Q: What does r²SCAN molecular dynamics give for the recoil ejection of TiO from the surface of initially bare TiN(100), then modified (N replaced by 2 O: 1.4 per nm²) (kick along the outward normal to the group TiO as a whole, which has 4 Ti-N and 1 Ti-O bonds to the surface and whose Ti lies 1.65 Å below the highest atom, 0.71 nm² cell at 0 K, one trajectory after a recoil of 7.51 eV)?
A: The peak force opposing TiO ejection is 4.26 eV/Å, the vertical displacement of TiO at maximum force is 0.850 Å, the TiO exit angle relative to the normal as it clears the surface is 19 °, the E$_{trans}$,∥(TiO) on clearing the surface is 0.03 eV, the internal kinetic energy of TiO at the moment of escape is 0.00 eV and the slab KE as the TiO fragment clears the surface is 0.54 eV.